Calculated properties

r2SCAN meta-GGA predicts that KBaF3 in Pm-3m has a ΔEf of -3.17 eV atom⁻¹.